DFT results

1. Ba<sub>3</sub>Sc<sub>2</sub>BiO<sub>9</sub> [P-3m1], neutral carbon interstitial defect (C<sub>i</sub>), 30-atom simulation cell, with respect to the elemental phases: WC (remark: doubtful: it includes the strain energy of another functional's geometry) formation energy -2.0 eV
2. PtGe<sub>2</sub> (platinum digermanide) [Pnnm], (110) surface, 12.7-Å-thick slab: HSEsol density of states within about 0.4 eV of the Fermi energy 0.264 states/eV per atom